Simulation summary

| compound | space group | functional | calculated E_gap [eV] |
|---|---|---|---|
| Cd2Zn3S3Se2 | Imm2 | HSE | 2.13 |